1. LaAg3In2 in P6_3/mmc: HSE06 (remark: doubtful: it includes the strain energy of another functional's geometry) E_form -0.3 eV per atom
2. NaFeP(101) surface in P4/nmm, film 6.5 angstroms in thickness: PBEsol work function Φ 3.7 eV